{"formula": "bare Mo(110) slab", "case": "reaction Mo(C6H6)2 → C12H11Mo* + H* (by C-H scission) at a full inhibitor layer of butanethiol (bound by BuSH → C4H9S* + ½ H2; 5.9 per nm²), less one molecule per cell,, 1.54 nm² cell", "xc": "r²SCAN+rVV10", "remark": "a spectator ligand has slipped on or left its metal", "C–H distance of the forming or breaking bond in the activated complex [Å]": 1.42, "H–Mo distance of the forming or breaking bond in the activated complex [Å]": 2.87, "C–Mo distance of the forming or breaking bond in the activated complex [Å]": 2.61}
{"formula": "clean silicon (001) surface with a 2×1 reconstruction", "case": "reaction Si3H8(g) → SiH(SiH3)2* + H* (dissociative adsorption) at the two atoms of one dimer (bare Ge and bare Ge), 2.36 nm² cell", "xc": "transition-state theory on HSE06-D3(BJ)//r²SCAN+rVV10", "remark": "r2SCAN+rVV10 missed its lab check on barriers", "base-10 logarithm of the rate constant (s⁻¹) at 800 °C, with the adsorbed state as the initial state": 9.2, "base-10 logarithm of the rate constant (s⁻¹) at 1000 °C, with the adsorbed state as the initial state": 9.5}
{"formula": "surface reaction MoO2Cl2(ads) + SiH3(ads) → MoO2Cl(ads) + SiH3Cl(ads) on Si-terminated Mo3Si(110)", "xc": "RPBE//rev-vdW-DF2", "energy barrier measured from the isolated adsorbed reactants [eV]": 0.81}
{"formula": "gas-phase dissociative electron attachment e⁻ + Si(tBu)Cl3 → Si(tBu)Cl2⁻ + Cl", "xc": "ωB97M-V//ωB97X-D3(BJ)", "remark": "not checked against measurements", "0 K thermochemical threshold energy [eV]": 2.54}
{"formula": "aqueous [Ni(H3SiO4)2(H2O)4]", "case": "octahedral, triplet, ligand bound by 1 O and 1 OH, protonated at O ×5 and coordinated O; ligand, in any protonation state: silicate", "xc": "ωB97M-V/SMD//B3LYP-D4 with 12 explicit outer waters", "total IAO charge on the outer water molecules [e]": 0.14}
{"formula": "4H-silicon carbide", "sg": "No. 186", "case": "C monovacancy complexed with an interstitial H atom (V(C)–H(i)), 4H polytype, charge 0, Cs symmetry, local vibrational mode: the 2nd highest of 2", "xc": "r2SCAN", "remark": "may lie within the host's longitudinal optical band", "fractional contribution of the defect's hydrogen atom to the kinetic energy of the mode": 0.79, "angle of the mode eigenvector to the crystallographic c axis at the defect's hydrogen atom [deg]": 79}
{"formula": "amorphous InGaZnO4 quenched at 270 K/ps", "case": "hydroxyl's O at interstitial H (charge -1; with two electrons trapped on metals)", "xc": "HSE06 on r²SCAN geometries", "remark": "such values missed their lab check; a learned potential made the glass; some sites may ionize in a larger cell; some sites aren't minima in HSE06; most sites include a lasting rearrangement of the glass; most sites are probably less stable than at charge +1", "average magnitude of C_Q = e²qQ/h for ¹⁷O over the 5 sites with a bonding environment of 2 In and 1 Zn [MHz]": 4.98, "average magnitude of C_Q = e²qQ/h for ¹⁷O over the 3 sites with a bonding environment of 1 In and 1 Ga [MHz]": 6.41, "size of the quadrupole coupling C_Q of ¹⁷O (mean over the 4 sites where it's bonded to 1 In, 1 Ga and 1 Zn) [MHz]": 6.15, "average magnitude of C_Q = e²qQ/h for ¹⁷O over the 4 sites with a bonding environment of 1 In and 2 Zn [MHz]": 5.72}
{"formula": "β-gallium oxide", "sg": "No. 12", "case": "interstitial N atom (N(i)), charge +2, spin 1/2, about C1 symmetry, nucleus: Ga with 4 O at 1.83 to 1.89 Å, 2.86 Å from the atom with the most spin", "xc": "DD-PBE0 on HSE06 geometries", "remark": "the isotropic part lacks core polarization", "isotropic hyperfine parameter a(⁶⁹Ga) [MHz]": -8.53, "dipolar hyperfine coupling T(⁶⁹Ga) (A∥ = A_iso + 2T) [MHz]": 0.96}
{"formula": "(0001)-oriented β-Si3N4 with surface concentrations of 6.0 × 10¹⁴ NH2/cm² and 6.0 × 10¹⁴ NH/cm²", "case": "B atom (in B2H5; bonded to 3 H and B, and to N of the surface; one of 2 alike) of the adsorbed product of the step N-H* + B2H6 → N-B2H5* + H2, coverage 0.67 per nm²", "xc": "r²SCAN ΔSCF on r²SCAN+rVV10 geometries", "remark": "its lab check passed, but had no case like this; the product may have lower forms", "B 1s XPS binding energy referred to the vacuum level of the surface before adsorption and calibrated to a single measured peak [eV]": 193.67}
{"formula": "t-phase HfO2 (space group P42/nmc) with 3.12 cation% Ca and 6.25 cation% Nb", "case": "stress-free, one quasi-random Hf29Nb2CaO64 cell", "xc": "HSE06", "remark": "the same calculation in r2SCAN+rVV10 missed its lab check; the tetragonal cell is distorted, and is tetragonal only on average", "average low-frequency dielectric constant at constant strain": 28.8, "lowest principal low-frequency permittivity at constant strain, electronic plus ionic": 21.6, "middle eigenvalue of the static dielectric tensor at fixed strain": 31.1, "highest principal component of the static clamped-strain permittivity": 33.8}
{"formula": "non-crystalline In–Ga–Zn oxide with [In]:[Ga]:[Zn] = 2:1:1", "case": "Ga atom (neighbours O at 1.83, 1.84 and 1.90 Å; H at 1.64 Å; nearest metal Zn at 2.84 Å; 1.64 Å from the defect) at an O vacancy holding two H (charge +2; as one H on metal and a hydroxyl; the missing O was bonded to 2 Ga and 1 Zn; nearest metals Ga at 1.8 Å, Ga at 1.9 Å, Zn at 2.1 Å, Ga at 2.5 Å and Ga at 3.7 Å)", "xc": "LAK ΔSCF on r²SCAN geometries", "remark": "not checked against measurements; a learned potential made the glass; without the cell's charged background, about 0.2 eV higher per unit of positive charge", "Ga 2p binding energy relative to the average for gallium in the defect-free film [eV]": 0.34}
{"formula": "bare (0001) surface of α-Al2O3", "case": "Cl atom (bonded to Ta; Cl-Ta 2.44 Å) of intact adsorbed TaCl5, coverage 0.73 per nm²", "xc": "r²SCAN on r²SCAN+rVV10 geometries", "Cl Bader charge (ground state) [e]": -0.54, "Bader charge of Cl with the core hole (hole charge included) [e]": 0.08, "ΔN_Bader of the adsorbate (core-hole state minus ground state, overestimates charge transfer)": 0.27}
{"formula": "a-GeO2", "case": "reaction Ge-O + H2O → Ge-OH + H-O of one molecule with one Ge-O bond, at one 1.75 Å bond picked for a low transition state, with the attacked Ge bonded to 4 O, and the leaving O to 2 Ge at an angle of 126° to the bond", "xc": "rev-vdW-DF2 on r²SCAN+rVV10 geometries", "remark": "the same calculation in r2SCAN+rVV10 missed its lab check on reaction energies; a learned potential made the glass", "energy of the product minus that of the free molecule plus the empty glass [eV]": -0.56}
{"formula": "a-SiO2 with an OH site density of 4.1 sites/nm²", "case": "bis(acetylacetonato)dicarbonylruthenium adsorbed on a full inhibitor layer of acetic acid (bound by AcOH + OH* → C2H3O2* + H2O; 3.4 per nm²), less one molecule per cell,, 1.45 nm² cell", "xc": "transition-state theory on rev-vdW-DF2//r²SCAN+rVV10", "remark": "not checked against measurements; one patch of a glass that a learned potential made; the slab has a lower form; with estimated vibrations", "Arrhenius activation energy of molecular desorption at 250 °C [eV]": 0.79, "log10 of the molecular desorption rate constant in s⁻¹ at 150 °C": 9.3, "log10 of the molecular desorption rate constant in s⁻¹ at 250 °C": 11.1, "log10 of the molecular desorption rate constant in s⁻¹ at 350 °C": 12.3}
{"formula": "adsorbed NH2 + adsorbed O → adsorbed NH + adsorbed OH on Si-terminated NbSi2(10-12)", "xc": "optB88-vdW//rev-vdW-DF2", "remark": "not checked against measurements; the surface itself rearranges", "energy of reaction with all species adsorbed separately [eV]": 0.48}
{"formula": "Co_5 cluster on the clean RuO2(110) surface", "case": "unreacted with the surface", "xc": "RPBE", "remark": "the same calculation in r2SCAN+rVV10 missed its lab check; the slab's magnetism may be an artefact", "energy of the heaped or upright form less the flat-lying form [eV]": -0.53}
{"formula": "the gas-phase ligand exchange ZrF4 + Si2H6 → ZrHF3 + SiH3SiH2F", "xc": "transition-state theory with Eckart tunneling on PBE0-D3(BJ)//ωB97X-D3(BJ)", "remark": "not checked against measurements", "log10 k at 100 °C (high-pressure limit, k in cm³ molecule⁻¹ s⁻¹)": -27.4, "log10 k at 200 °C (high-pressure limit, k in cm³ molecule⁻¹ s⁻¹)": -24.6, "log10 k at 300 °C (high-pressure limit, k in cm³ molecule⁻¹ s⁻¹)": -22.7, "log10 k at 400 °C (high-pressure limit, k in cm³ molecule⁻¹ s⁻¹)": -21.4}
{"formula": "tungsten trioxide (WO3)", "sg": "No. 14", "case": "La substituting for W (La(W))", "xc": "HSE06", "remark": "this charge state isn't settled", "shortest La–O bond length, q = +3 [Å]": 2.19, "La displacement from the ideal lattice site, charge state +3 [Å]": 0.37, "shortest La–O bond length, q = +1 [Å]": 2.29, "La displacement from the ideal lattice site, charge state +1 [Å]": 0.75, "shortest La–O bond length, q = -1 [Å]": 2.24, "La displacement from the ideal lattice site, charge state -1 [Å]": 0.50}
{"formula": "dissociation of gaseous Ni(CO)2(PF3) into Ni(CO)(PF3) and CO", "xc": "ωB97M-V//ωB97X-D3(BJ)", "remark": "not checked against measurements", "D_0 [eV]": 1.41}
{"formula": "amorphous Si36F8O68 representing fluorosilicate glass (SiOF) with 7 at.% F", "case": "reaction Si-F + NH3 → Si-NH2 + HF of one molecule with one Si-F bond, at the bond with the lowest transition state found", "xc": "rev-vdW-DF2 on r²SCAN+rVV10 geometries", "remark": "barely checked against measurements; the glass is a bond-switching model; probably about 0.2 eV too low, to judge by coupled cluster on molecules", "activation barrier ΔE‡ referenced to the molecule's most stable precursor state at the bond [eV]": 0.53}
{"formula": "gas-phase reaction MoO2Cl2 → MoO2Cl + Cl", "xc": "rev-vdW-DF2//PBE0-D3(BJ)", "enthalpy change for the reaction at 298 K [kJ mol⁻¹]": 431.5}
{"formula": "Ga in place of one Si atom 3.0 Å below the Si-terminated NiSi2(111) surface", "xc": "rev-vdW-DF2", "height of Ga relative to the top atomic plane of the clean surface [Å]": -3.02, "deviation of the gallium atom from the regular lattice position [Å]": 0.02, "d_min(Ga–Ni) [Å]": 2.41, "d_min(Ga–Si) [Å]": 2.72, "QTAIM charge of Ga [e]": 0.46, "maximum host-atom displacement Δr_max [Å]": 0.11}
{"formula": "dissociation step *SiCl2N(CH3)2 → *N(CH3)2 + *SiCl2 on the (100) facet of CoSi terminated by both Co and Si", "xc": "RPBE//rev-vdW-DF2", "remark": "not checked against measurements", "energy of reaction with all species adsorbed separately [eV]": 0.43}
{"formula": "bare Ru(0001) slab", "case": "reaction Hf(MeCp)2Me(OMe) → C14H19HfO* + H* (by C-H scission; Hf(MeCp)2Me(OMe) = methoxo(methyl)bis(methylcyclopentadienyl)hafnium) at a full inhibitor layer of pyridine (bound by pyridine → pyridine*; 2.5 per nm²), 1.57 nm² cell", "xc": "optB88-vdW//r²SCAN+rVV10", "remark": "not checked against measurements; the inhibitors move aside, over an unknown barrier", "apparent activation energy relative to the separated reactants [eV]": 0.51, "activation barrier relative to the adsorbed state [eV]": 1.55, "ΔETS, inhibited minus uninhibited surface, each at its best site [eV]": 2.09, "ΔE_rxn (separated reactants → adsorbed products) [eV]": -0.43}
{"formula": "adsorbed Mo cluster of size n = 4 on Ta(110)", "case": "unreacted with the surface", "xc": "RPBE", "remark": "the same calculation in r2SCAN+rVV10 missed its lab check", "energy of the heaped or upright form less the flat-lying form [eV]": 1.88}
{"formula": "non-crystalline In–Ga–Zn oxide with [In]:[Ga]:[Zn] = 1:2:1", "case": "In atom (bonded to 5 O; 3.97 Å from the defect) at interstitial H (charge -1; as H on metal; nearest metals Ga at 1.6 Å, Ga at 2.4 Å, Ga at 2.7 Å, Ga at 2.8 Å and Zn at 3.4 Å)", "xc": "r2SCAN", "remark": "not checked against measurements; a learned potential made the glass; usually not the lowest form at this charge; without the cell's charged background, about 0.2 eV higher per unit of positive charge; with the core hole its sign may differ", "initial-state In 1s core-level shift (CLS) from the mean In binding energy in the defect-free film [eV]": 0.29, "initial-state In 1s core-level binding energy shift relative to the same atom in the defect-free structure [eV]": -0.12}
{"formula": "amorphous In2O3", "case": "O atom (bonded to 4 In at 2.18 to 2.33 Å) (the higher in coupling of 2 such), defect-free, quenched sample 1", "xc": "HSE06 on r²SCAN geometries", "remark": "such values missed their lab check; a learned potential made the glass", "¹⁷O C_Q [MHz]": -1.32}
{"formula": "2H-tungsten disulfide", "case": "Nb substituting for W (Nb(W)), 2H polytype, at the measured lattice, charge -1, atom: S with 2 W at 2.40 Å and 1 Nb at 2.44 Å, 2.4 Å from the defect", "xc": "r²SCAN ΔSCF", "remark": "such values missed their lab check, which had only other elements", "EB(S 2p) − EB(S 2p, perfect crystal) [eV]": -0.77, "initial-state S 2p binding-energy shift with respect to the pristine crystal [eV]": -0.77, "screening contribution to the S 2p binding-energy shift with respect to the pristine crystal [eV]": 0.00}
{"formula": "gaseous IrF2Cl2⁺", "case": "singlet, cation of: dichlorodifluoroiridium", "xc": "ωB97M-V//ωB97X-D3(BJ)", "remark": "a ground state's spin is unsure", "E(triplet) − E(singlet) [eV]": 0.02, "electronic energy of the S = 2 state with respect to the S = 0 state [eV]": 0.36}
{"formula": "wurtzite AlN with Be on 4.17% of the cation sites and Sn on 4.17% of the cation sites", "case": "stress-free, one quasi-random Al44Be2Sn2N48 cell, single domain", "xc": "r²SCAN+rVV10", "remark": "not checked against measurements", "elastic stiffness constant C11 [GPa]": 396, "elastic stiffness constant C12 [GPa]": 137, "elastic stiffness constant C13 [GPa]": 106, "elastic stiffness constant C33 [GPa]": 376, "elastic stiffness constant C44 [GPa]": 118}
{"formula": "GaN (wurtzite, P6_3mc)", "case": "(0001) film at -3% biaxial strain, single domain", "xc": "PBEsol", "remark": "not checked against measurements", "piezoelectric tensor element e33 [C/m²]": 0.46, "piezoelectric tensor element e31 [C/m²]": -0.72, "piezoelectric tensor element e15 [C/m²]": -0.45, "effective piezoelectric stress coefficient e31,f of a clamped film [C/m²]": -0.83}
{"formula": "amorphous SiBCN with 8 at.% H (Si28B24N54C8H10 model)", "case": "one NH3 molecule, at one cell's lowest site, centred 2.45 Å from the nearest atom of the undisturbed glass, closest contact H to N 1.75 Å", "xc": "r²SCAN+rVV10", "remark": "not checked against measurements; the glass is a bond-switching model; for the intact gas, which may also react with the glass", "solution energy E_sol (gas-phase reference, negative = bound) [eV]": -1.88, "zero-point energy correction to the solution energy [eV]": 0.15}